* an O vacancy with added H near the interface of orthorhombic Hf0.5Zr0.5O2(100) on amorphous SiO2, 0.6 Å into the amorphous SiO2 from interface 1: hybrid DFT (HSE06) (remark: one site in one model; shallow levels aren't counted; the passivant doesn't stay bonded at the defect; includes a wider rearrangement of the stack) thermodynamically stable charge state at EF = E_VBM of orthorhombic Hf0.5Zr0.5O2 3 e